First-principles data

We ran DFT (r2SCAN) on an O vacancy with added NH near the interface of amorphous SiO2 on amorphous InGaZnO4 (0.8 Å into the amorphous InGaZnO4 from interface 1) (remark: one site in one model; a lower structure may be missing; includes a wider rearrangement of the stack; not checked against measurements) and found that its binding energy (positive if bound) relative to a free NH radical, charge +2 before and after is 2.66 eV and its binding energy with respect to a gas-phase NH radical (positive when bound) for EF at the valence band edge of amorphous InGaZnO4 is 2.66 eV.